Task: estimate the r2SCAN meta-GGA result for antipolar orthorhombic (Pbca) HfO2 (clamped to the polar phase's (111) plane at -3% biaxial strain, in its own lowest orientation) (remark: not checked against measurements).
Answer: energy difference from the polar Pca2_1 film, E − E_film(Pca2_1) -26.3 meV per formula unit

Task: estimate the DFT (PBEsol) result for wurtzite GaN with 50% Er on the cation sublattice (fully relaxed, single Ga24Er24N48 SQS, single domain) (remark: the same calculation in r2SCAN+rVV10 missed its lab check; uncertain, as one strain is very soft).
Answer: d33 40.2 pm/V, d31 -17.1 pm/V and d15 -2.5 pm/V

Task: estimate the r2SCAN+rVV10 result for a single Rh adatom on suspended single-layer 1H-MoS2 containing one S vacancy in its upper face, at 2% biaxial tension (as adsorbed, incident from above) (remark: this method missed its lab check).
Answer: out-of-plane position relative to the sheet centre plane 1.79 Å

Task: estimate the r2SCAN meta-GGA result for interstitial O at the Σ5 (310)[001] symmetric tilt grain boundary in θ-CuAl2 (one solute atom per 0.91 nm²) (remark: not checked against measurements).
Answer: solute-induced change in the work of separation per solute atom in the Rice-Wang model, solute staying where cleavage leaves it (negative = embrittling) 0.00 eV, areal change in separation energy caused by the solute, with no solute rearrangement to other sites on the fracture surface 0.00 J/m2 and E_seg^FS of an interstitial solute from bulk CuAl2, solute kept at its as-cleaved position (negative = bound) -0.18 eV

Q: What does LAK on r2SCAN geometries give for an O atom (bonded to 4 In; 2.67 Å from the defect) at an O vacancy holding two H (charge 0; as two H on metals; the missing O was bonded to 4 In; nearest metals In at 1.8 Å, In at 2.4 Å, In at 2.5 Å, In at 3.1 Å and In at 3.7 Å) in amorphous-phase In2O3 (remark: such values missed their lab check; a learned potential made the glass)?
A: The ¹⁷O C_Q is 3.72 MHz.

Q: What does transition-state theory on r2SCAN+rVV10 give for tetrakis(dimethylamido)hafnium adsorbed on a full inhibitor layer of (dimethylamino)trimethylsilane (bound by SiMe3(NMe2) → SiC5H14N* + ½ H2; 2.0 per nm²) on bare cobalt(0001) (A = 1.47 nm² per cell) (remark: not checked against measurements; with estimated vibrations)?
A: The Arrhenius activation energy of molecular desorption at 250 °C is 0.76 eV, the log10(ν_des / s⁻¹) for desorption of the intact molecule at 250 °C is 19.1, the decadic logarithm of the molecular desorption rate constant in s⁻¹ at 150 °C is 10.0, the decadic logarithm of the molecular desorption rate constant in s⁻¹ at 250 °C is 11.7 and the decadic logarithm of the molecular desorption rate constant in s⁻¹ at 350 °C is 12.9.

Task: estimate the scalar-relativistic r2SCAN result for an isolated pair of neutral Ni and Zr atoms (lowest electronic state found, spin-unrestricted).
Answer: net unpaired electron count at an internuclear distance of 1.4 Å 2, net unpaired electron count at an internuclear distance of 1.5 Å 2, net unpaired electron count at an internuclear distance of 1.6 Å 2, net unpaired electron count at an internuclear distance of 1.8 Å 2 and net unpaired electron count at an internuclear distance of 2 Å 2

Task: estimate the DD-RSH-CAM result for Ta incorporated on the In sublattice (TaIn) in zinc-blende InAs (space group F-43m) (remark: spin-orbit coupling matters here, and is left out; less sure for a partly filled d or f shell; this method missed its lab check).
Answer: (2+/1+) double donor level above the valence band 0.33 eV and (2+/1+) double donor level below the conduction band 0.20 eV

Q: What does r2SCAN meta-GGA give for an O atom (bonded to 4 In at 2.13 to 2.43 Å) in a-InGaZnO4 at a low density of 5.53 g/cm³ (undefected host, quenched structure no. 3) (remark: such values missed their lab check; a learned potential made the glass)?
A: The ¹⁷O C_Q is 3.34 MHz and the ηQ is 0.65.

Task: estimate the r2SCAN+rVV10 result for the ligand transfer F* + SiHCl(CH3)2 → Cl* + SiHF(CH3)2, which hands Cl to a top Si atom (originally bonded to 3 O and 1 F) on amorphous SiO2 with 4.1 F per nm² (1.45 nm² cell) (remark: one patch of a glass that a learned potential made).
Answer: ZPE(TS) − ZPE(adsorbed state) -0.02 eV, ZPE(TS) − ZPE(separated reactants) 0.02 eV, ZPE contribution to the adsorption energy of the unreacted adsorbed state 0.03 eV and change in zero-point energy from the separated reactants to the separated products -0.02 eV

Q: What does CCSD(T)//PBE0-D3(BJ) give for the gas-phase reaction PbI4 → PbI3 + I?
A: The ΔH_diss(298 K) of the bond is 149.8 kJ mol⁻¹.

Task: estimate the r2SCAN-D4//ωB97X-D3(BJ) result for the gas-phase ion-pair formation e⁻ + RhCp(chd) → RhCp⁻ + chd⁺ + e⁻ (chd: 1,3-cyclohexadiene) (remark: not checked against measurements; the double hybrid and the other functionals disagree).
Answer: reaction threshold energy from thermochemistry at 0 K 10.52 eV

Q: What does r2SCAN meta-GGA give for polar o-ZrO2 with 6.25% of the cations replaced by Y and 1.56% of the O sites left vacant as compensation ((001) film with εxx = εyy = -1% in the film plane, one quasirandom Zr30Y2O63 supercell, monodomain, index 1 for the long axis, index 3 for the polarization direction relative to fluorite) (remark: not checked against measurements)?
A: The piezoelectric stress constant e33 is -0.99 C m⁻², the piezoelectric stress constant e31 is -0.97 C m⁻², the piezoelectric stress constant e32 is -1.73 C m⁻², the piezoelectric stress constant e15 is -0.11 C m⁻² and the piezoelectric stress constant e24 is 0.78 C m⁻².

Task: estimate the r2SCAN ΔSCF on r2SCAN+rVV10 geometries result for a Cl atom (in ClOS; bonded to S) of reacted SOCl2 (split into ClOS (on Si) and Cl (on Ge)) on Si0.5Ge0.5(100)-(2×1), with one H on each dimer atom (coverage 0.82 per nm²) (remark: not checked against measurements; one random arrangement of the alloy; other products may be lower).
Answer: Cl 2p3/2 BE shift, initial-state part (reference: Cl bonded to S in gas-phase SOCl2) -0.57 eV

Q: What does LDA on r2SCAN+rVV10 geometries give for a shorted capacitor of tetragonal (P4mm) PbTiO3 (001) between RuO2-ended SrRuO3(001) electrodes (17 cation planes thick, ending in PbO, cubic perovskite SrRuO3 strained to fit the film, abrupt single-domain model) (remark: the same calculation in HSE06 missed its lab check; a band edge is near the Fermi level in r2SCAN+rVV10, so carriers may spill into the film)?
A: The Schottky barrier for electrons ΦBn (P away from the contact) is 0.99 eV, the conduction-band offset from the electrode Fermi level (P toward the interface) is -0.17 eV, the hole barrier Φh at the interface with negative bound polarization charge is 0.60 eV and the p-type Schottky barrier with polarisation pointing towards the interface is 1.76 eV.

Task: estimate the r2SCAN+rVV10//rev-vdW-DF2 result for Al(CH3)2ClI(a) → Al(CH3)2I(a) + Cl(a) on the Al-terminated (110) face of Al3Ti (remark: this method puts whole depositions too far uphill; an adsorbate has partly split).
Answer: ΔE of reaction with adsorbates at infinite separation -0.04 eV